Formula & Space group & Method & Result \\
\hline
Na3Ni3IO8 & R-3m & r2SCAN+U shifted to the HSE06 gap & long-wavelength refractive index 1.83; high-frequency dielectric constant 3.35; refractive index at 589 nm 1.87; optical birefringence (λ → ∞) 0.100; birefringence (λ = 589 nm) 0.116; photon energy hν at the 1 per micron onset of direct absorption 3.36 eV \\
Hf3TeCl7 & Cm & r2SCAN+rVV10 shifted to the HSE06 gap & long-wavelength refractive index 2.28; high-frequency dielectric constant 5.19; refractive index at 589 nm 2.50; optical birefringence (λ → ∞) 0.230; birefringence (λ = 589 nm) 0.209; photon energy hν at the 1 per micron onset of direct absorption 1.21 eV \\
Cs2NaLiSe2 & Ibam & r2SCAN+rVV10 shifted to the HSE06 gap & long-wavelength refractive index 2.01; high-frequency dielectric constant 4.05; refractive index at 589 nm 2.10; optical birefringence (λ → ∞) 0.002; birefringence (λ = 589 nm) 0.003; Abbe number (νd) 15 \\
FrBiF6 & R-3 & r2SCAN shifted to the HSE06 gap & long-wavelength refractive index 1.54; high-frequency dielectric constant 2.37; refractive index at 589 nm 1.56; optical birefringence (λ → ∞) 0.007; birefringence (λ = 589 nm) 0.006; Abbe number (νd) 44 \\
sodium aluminum sulfate & C2/m & r2SCAN shifted to the HSE06 gap & long-wavelength refractive index 1.57; high-frequency dielectric constant 2.47; refractive index at 589 nm 1.58; optical birefringence (λ → ∞) 0.022; birefringence (λ = 589 nm) 0.023; Abbe number (νd) 91 \\
Li2VP2O7 & P-1 & r2SCAN+U shifted to the HSE06 gap & long-wavelength refractive index 1.63; high-frequency dielectric constant 2.67; refractive index at 589 nm 1.65; optical birefringence (λ → ∞) 0.019; birefringence (λ = 589 nm) 0.019; Abbe number (νd) 70 \\
K2ErPuTe4 & P2/m & r2SCAN+rVV10 shifted to the HSE06 gap & long-wavelength refractive index 2.42; high-frequency dielectric constant 5.84; refractive index at 589 nm 2.69; optical birefringence (λ → ∞) 0.210; birefringence (λ = 589 nm) 0.397; photon energy hν at the 1 per micron onset of direct absorption 2.12 eV \\
CrSO4·3H2O & Cc & r2SCAN+U shifted to the HSE06 gap & long-wavelength refractive index 1.55; high-frequency dielectric constant 2.40; refractive index at 589 nm 1.56; optical birefringence (λ → ∞) 0.028; birefringence (λ = 589 nm) 0.029; Abbe number (νd) 78 \\
Rb2Zn2TeO6 & C2/m & r2SCAN shifted to the HSE06 gap & long-wavelength refractive index 1.78; high-frequency dielectric constant 3.17; refractive index at 589 nm 1.81; optical birefringence (λ → ∞) 0.058; birefringence (λ = 589 nm) 0.062; Abbe number (νd) 44 \\
KAm(NH2)4 & C2/c & r2SCAN shifted to the HSE06 gap & long-wavelength refractive index 1.69; high-frequency dielectric constant 2.87; refractive index at 589 nm 1.76; optical birefringence (λ → ∞) 0.111; birefringence (λ = 589 nm) 0.197; Abbe number (νd) 7.0 \\
CsTlCoCl4 & P2_1/m & r2SCAN+U+rVV10 shifted to the HSE06 gap & long-wavelength refractive index 1.81; high-frequency dielectric constant 3.26; refractive index at 589 nm 1.84; optical birefringence (λ → ∞) 0.034; birefringence (λ = 589 nm) 0.038; Abbe number (νd) 30 \\
Cs2PbI4 & C2/m & r2SCAN+rVV10 shifted to the HSE06 gap & long-wavelength refractive index 2.07; high-frequency dielectric constant 4.27; refractive index at 589 nm 2.18; optical birefringence (λ → ∞) 0.063; birefringence (λ = 589 nm) 0.081; Abbe number (νd) 13 \\
CsLaCdO3 & P2_1/m & r2SCAN shifted to the HSE06 gap & long-wavelength refractive index 1.87; high-frequency dielectric constant 3.50; refractive index at 589 nm 1.92; optical birefringence (λ → ∞) 0.148; birefringence (λ = 589 nm) 0.168; Abbe number (νd) 24 \\
Ba2BiFeO5 & Cmc21 & r2SCAN+U shifted to the HSE06 gap & long-wavelength refractive index 2.09; high-frequency dielectric constant 4.35; refractive index at 589 nm 2.16; optical birefringence (λ → ∞) 0.066; birefringence (λ = 589 nm) 0.078; Abbe number (νd) 19 \\
Sn2Nb2O7 pyrochlore & - & r2SCAN shifted to the HSE06 gap & long-wavelength refractive index 2.86; high-frequency dielectric constant 8.16; refractive index at 589 nm 1.94; photon energy hν at the 1 per micron onset of direct absorption 1.80 eV; calculated energy difference ΔE (absorption onset minus band gap) 0.23 eV; photon energy hν at the 10 per micron onset of direct absorption 1.82 eV \\
calcium bismuthide & P-3m1 & r2SCAN shifted to the HSE06 gap + SOC & long-wavelength refractive index 3.20; high-frequency dielectric constant 10.3; refractive index at 589 nm 3.91; optical birefringence (λ → ∞) 0.122; birefringence (λ = 589 nm) 0.971; photon energy hν at the 1 per micron onset of direct absorption 1.16 eV \\
Mg3Ta2O8 & Cmce & r2SCAN shifted to the HSE06 gap & long-wavelength refractive index 1.86; high-frequency dielectric constant 3.45; refractive index at 589 nm 1.88; optical birefringence (λ → ∞) 0.028; birefringence (λ = 589 nm) 0.029; Abbe number (νd) 46 \\
C12H16N2O6S2 & P2_1/c & r2SCAN+rVV10 shifted to the HSE06 gap & long-wavelength refractive index 1.72; high-frequency dielectric constant 2.97; refractive index at 589 nm 1.77; optical birefringence (λ → ∞) 0.221; birefringence (λ = 589 nm) 0.263; Abbe number (νd) 18 \\
CsKTcF6 & P-31c & r2SCAN shifted to the HSE06 gap & long-wavelength refractive index 1.43; high-frequency dielectric constant 2.06; refractive index at 589 nm 1.44; optical birefringence (λ → ∞) 0.009; birefringence (λ = 589 nm) 0.010; Abbe number (νd) 62 \\
Zn3Co3(AsO4)4 & P21/c & r2SCAN+U shifted to the HSE06 gap & long-wavelength refractive index 1.83; high-frequency dielectric constant 3.37; refractive index at 589 nm 1.87; optical birefringence (λ → ∞) 0.040; birefringence (λ = 589 nm) 0.043; Abbe number (νd) 35 \\
MgNbO3F & C2/m & r2SCAN shifted to the HSE06 gap & long-wavelength refractive index 1.81; high-frequency dielectric constant 3.29; refractive index at 589 nm 1.84; optical birefringence (λ → ∞) 0.142; birefringence (λ = 589 nm) 0.153; Abbe number (νd) 39 \\
AgCoF6 & P-1 & r2SCAN+U+rVV10 shifted to the HSE06 gap & long-wavelength refractive index 2.01; high-frequency dielectric constant 4.02; refractive index at 589 nm 2.34; optical birefringence (λ → ∞) 0.462; birefringence (λ = 589 nm) 0.735; photon energy hν at the 1 per micron onset of direct absorption 2.23 eV \\
NaSr4F10 & C2/m & r2SCAN shifted to the HSE06 gap & long-wavelength refractive index 1.49; high-frequency dielectric constant 2.21; refractive index at 589 nm 1.51; optical birefringence (λ → ∞) 0.164; birefringence (λ = 589 nm) 0.222; Abbe number (νd) 18 \\
LiHfO(PO4) & C2/c & r2SCAN shifted to the HSE06 gap & long-wavelength refractive index 1.71; high-frequency dielectric constant 2.91; refractive index at 589 nm 1.72; optical birefringence (λ → ∞) 0.108; birefringence (λ = 589 nm) 0.116; Abbe number (νd) 57 \\
LiMn3CrO8 & R3m & r2SCAN+U shifted to the HSE06 gap & long-wavelength refractive index 2.34; high-frequency dielectric constant 5.47; refractive index at 589 nm 2.50; optical birefringence (λ → ∞) 0.036; birefringence (λ = 589 nm) 0.032; photon energy hν at the 1 per micron onset of direct absorption 2.60 eV \\
CaCu3Ga2Sb2O12 & Pn-3 & r2SCAN shifted to the HSE06 gap & long-wavelength refractive index 2.04; high-frequency dielectric constant 4.14; refractive index at 589 nm 2.09; Abbe number (νd) 27; photon energy hν at the 1 per micron onset of direct absorption 3.73 eV; calculated energy difference ΔE (absorption onset minus band gap) 0.15 eV \\
Na3In(PO4)2 & C2/m & r2SCAN shifted to the HSE06 gap & long-wavelength refractive index 1.61; high-frequency dielectric constant 2.60; refractive index at 589 nm 1.63; optical birefringence (λ → ∞) 0.019; birefringence (λ = 589 nm) 0.020; Abbe number (νd) 67 \\
NaCr3S5 & C2/m & r2SCAN shifted to the HSE06 gap & long-wavelength refractive index 2.78; high-frequency dielectric constant 7.75; refractive index at 589 nm 3.20; optical birefringence (λ → ∞) 0.157; birefringence (λ = 589 nm) 0.253; photon energy hν at the 1 per micron onset of direct absorption 2.39 eV \\
SrIn2O4 & Fd-3m & r2SCAN shifted to the HSE06 gap & long-wavelength refractive index 1.90; high-frequency dielectric constant 3.60; refractive index at 589 nm 1.94; Abbe number (νd) 27; photon energy hν at the 1 per micron onset of direct absorption 3.94 eV; calculated energy difference ΔE (absorption onset minus band gap) 0.63 eV \\
dibasic lead sulfate & Cmcm & r2SCAN+rVV10 shifted to the HSE06 gap & long-wavelength refractive index 1.99; high-frequency dielectric constant 3.97; refractive index at 589 nm 2.05; optical birefringence (λ → ∞) 0.037; birefringence (λ = 589 nm) 0.040; Abbe number (νd) 24 \\
LiInP2Se6 & C2 & r2SCAN+rVV10 shifted to the HSE06 gap & long-wavelength refractive index 2.65; high-frequency dielectric constant 7.04; refractive index at 589 nm 2.89; optical birefringence (λ → ∞) 0.366; birefringence (λ = 589 nm) 0.484; photon energy hν at the 1 per micron onset of direct absorption 2.76 eV \\
LiAuCm4O8 & Cmmm & r2SCAN shifted to the HSE06 gap & long-wavelength refractive index 2.18; high-frequency dielectric constant 4.75; refractive index at 589 nm 2.23; optical birefringence (λ → ∞) 0.145; birefringence (λ = 589 nm) 0.164; Abbe number (νd) 29 \\